DFT results

Task: estimate the r²SCAN+U+rVV10 result for α-CrPO4.
Answer: theoretical density 3.46 g cm⁻³ and formation energy ΔEcp relative to the most competing phases 11 meV/atom

Q: What does r²SCAN+U give for Hg2WO4 (space group C2/c, #15)?
A: The theoretical density is 9.40 g cm⁻³ and the formation energy ΔEcp relative to the most competing phases is -27 meV/atom.

Task: estimate the r²SCAN+U result for NaMnFeO4 (space group P-1, #2).
Answer: theoretical density 3.97 g cm⁻³ and formation energy ΔEcp relative to the most competing phases 24 meV/atom

Q: What does r²SCAN give for cubic Ba2BiTaO6 (space group Fm-3m)?
A: The theoretical density is 7.93 g cm⁻³, the formation energy ΔEcp relative to the most competing phases is 25 meV/atom and the E_coh per atom is 5.89 eV/atom.

Task: estimate the r²SCAN result for L10 PdHg.
Answer: theoretical density 14.57 g cm⁻³, E_coh per atom 2.51 eV/atom and DOS at the Fermi level 0.247 per eV per atom
In the lab, it shows a density of 14.88 g/cm³ (potarite, measured on natural mineral).

Q: What does r²SCAN give for TaCoSi (space group Pnma)?
A: The theoretical density is 11.38 g cm⁻³, the formation energy ΔEcp relative to the most competing phases is -119 meV/atom, the E_coh per atom is 6.46 eV/atom and the DOS at the Fermi level is 0.22 per eV per atom.

Task: estimate the r²SCAN+U result for CrWCl6 (space group P-31m, #162).
Answer: theoretical density 3.48 g cm⁻³ and formation energy ΔEcp relative to the most competing phases 40 meV/atom

Task: estimate the r²SCAN+rVV10 result for La2HfSe5 (space group Pnma).
Answer: theoretical density 7.18 g cm⁻³, formation energy ΔEcp relative to the most competing phases -24 meV/atom and E_coh per atom 5.66 eV/atom

Task: estimate the r²SCAN+U result for BaFeBO4 (space group P31c, #159).
Answer: theoretical density 4.74 g cm⁻³

Task: estimate the optB86b-vdW result for LaInBr4 (space group Pmc21, #26).
Answer: theoretical density 5.15 g cm⁻³ and formation energy ΔEcp relative to the most competing phases 47 meV/atom

Task: estimate the r²SCAN+U result for MnCrF3 (space group Pm-3m, #221).
Answer: theoretical density 3.85 g cm⁻³, formation energy ΔEcp relative to the most competing phases 473 meV/atom and DOS at the Fermi level 0.11 per eV per atom

Task: estimate the r²SCAN result for Zr2Nb6C7 (space group Fm-3m, #225).
Answer: theoretical density 7.37 g cm⁻³, E_coh per atom 7.62 eV/atom and DOS at the Fermi level 0.32 per eV per atom

Q: What does r²SCAN+U give for ZnCoO2 (space group Pmc21)?
A: The theoretical density is 5.45 g cm⁻³ and the formation energy ΔEcp relative to the most competing phases is 4 meV/atom.

Task: estimate the r²SCAN+U result for NiPtCl6 (space group R-3, #148).
Answer: theoretical density 4.66 g cm⁻³ and formation energy ΔEcp relative to the most competing phases 131 meV/atom

Task: estimate the r²SCAN+U result for Sr2CrRuO6 (space group R-3).
Answer: theoretical density 5.99 g cm⁻³ and formation energy ΔEcp relative to the most competing phases -69 meV/atom

Task: estimate the GGA-PBE result for cochromite (CoCr2O4).
Answer: theoretical density 5.17 g cm⁻³, formation energy ΔEcp relative to the most competing phases 13 meV/atom and E_coh per atom 5.33 eV/atom
Experimentally, CoCr2O4 (Fd-3m) has a density of 5.24 g/cm³ (spinel, X-ray density).

Q: What does r²SCAN give for CaFeO(AsO4) (space group C2/c, #15)?
A: The theoretical density is 4.31 g cm⁻³, the formation energy ΔEcp relative to the most competing phases is 16 meV/atom and the E_coh per atom is 5.05 eV/atom.

Q: What does r²SCAN+rVV10 give for HgW2Se4 (space group Pmm2, #25)?
A: The theoretical density is 8.31 g cm⁻³ and the E_coh per atom is 4.49 eV/atom.

Q: What does GGA-PBE give for ScFeGe (space group P-62m, #189)?
A: The theoretical density is 5.96 g cm⁻³, the formation energy ΔEcp relative to the most competing phases is 3 meV/atom, the E_coh per atom is 4.82 eV/atom and the DOS at the Fermi level is 0.84 per eV per atom.

Task: estimate the r²SCAN result for EuAl2H8 (space group C2/m, #12).
Answer: theoretical density 2.64 g cm⁻³, formation energy ΔEcp relative to the most competing phases 63 meV/atom, E_coh per atom 2.77 eV/atom and DOS at the Fermi level 0.02 per eV per atom

Q: What does GGA-PBE give for Na2CdH4 (space group Fddd, #70)?
A: The theoretical density is 2.61 g cm⁻³, the formation energy ΔEcp relative to the most competing phases is 36 meV/atom and the E_coh per atom is 1.79 eV/atom.

Q: What does GGA-PBE give for Tl3Ag5Se4 (space group Pm, #6) (non-spin-polarized)?
A: The theoretical density is 7.51 g cm⁻³ and the E_coh per atom is 2.62 eV/atom.

Q: What does r²SCAN give for LiEuF3 (space group Pnma, #62)?
A: The theoretical density is 6.08 g cm⁻³, the formation energy ΔEcp relative to the most competing phases is 22 meV/atom and the E_coh per atom is 4.98 eV/atom.

Q: What does r²SCAN give for Sr2IrVO6 (space group C2/m, #12)?
A: The theoretical density is 7.29 g cm⁻³ and the E_coh per atom is 5.70 eV/atom.

Task: estimate the r²SCAN+rVV10 result for AsIO6 (space group R3, #146).
Answer: theoretical density 4.94 g cm⁻³ and E_coh per atom 3.29 eV/atom

Q: What does r²SCAN+U give for SrMnFe4O8 (space group P-31m, #162)?
A: The theoretical density is 4.59 g cm⁻³ and the formation energy ΔEcp relative to the most competing phases is 51 meV/atom.

Q: What does r²SCAN give for A15 V3Ir?
A: The theoretical density is 10.65 g cm⁻³, the formation energy ΔEcp relative to the most competing phases is -146 meV/atom, the E_coh per atom is 5.85 eV/atom and the DOS at the Fermi level is 0.45 per eV per atom.

Q: What does GGA-PBE give for BaPtTe (space group P63/mmc, #194)?
A: The theoretical density is 8.59 g cm⁻³, the formation energy ΔEcp relative to the most competing phases is 79 meV/atom, the E_coh per atom is 4.41 eV/atom and the DOS at the Fermi level is 0.11 per eV per atom.

Q: What does r²SCAN give for MnNiAs (space group P63/mmc, #194)?
A: The theoretical density is 7.23 g cm⁻³, the formation energy ΔEcp relative to the most competing phases is 149 meV/atom, the E_coh per atom is 3.85 eV/atom and the DOS at the Fermi level is 0.28 per eV per atom.

Task: estimate the r²SCAN result for TiRuOsGe (space group P4/nmm).
Answer: theoretical density 12.28 g cm⁻³, formation energy ΔEcp relative to the most competing phases -2 meV/atom, E_coh per atom 6.34 eV/atom and DOS at the Fermi level 0.01 per eV per atom

Q: What does GGA-PBEsol give for ZrFe4As2 (space group P42/mnm)?
A: The theoretical density is 8.51 g cm⁻³ and the DOS at the Fermi level is 0.86 per eV per atom.

Q: What does r²SCAN+rVV10 give for K3Cu3As2 (space group R-3m, #166)?
A: The theoretical density is 3.99 g cm⁻³, the formation energy ΔEcp relative to the most competing phases is -6 meV/atom and the E_coh per atom is 3.04 eV/atom.